Calculations on trigonal In3Ga2AlAs6 (P3m1) with r²SCAN (remark: without LO-TO splitting) yield an ω_max(Γ) of 360 cm-1.